DFT-HSE06 gives Na<sub>2</sub>CsSbSeS<sub>3</sub> (Cm, #8) (remark: doubtful: it includes the strain energy of another functional's geometry) a mixing enthalpy with respect to I-42m CsNa<sub>2</sub>SbSe<sub>4</sub> and I-42m CsNa<sub>2</sub>SbS<sub>4</sub> of 1.470 meV/atom.